First-principles data

Crystal & System & Functional & Remark & E(+5/+4) − E$_{V}$(β-Ga$_{2}$O$_{3}$) [eV] & E(+4/+3) − E$_{V}$(β-Ga$_{2}$O$_{3}$) [eV] \\
\hline
C on O's site near the interface of amorphous SiO2 on β-Ga2O3(-201) & β-Ga$_{2}$O$_{3}$, d = 3.2 Å from interface 1 & HISS & one site in one model; a metastable level in HSE06; includes a wider rearrangement of the stack; an unsure charge correction; the same calculation in HSE06 missed its lab check & 0.94 & 5.27 \\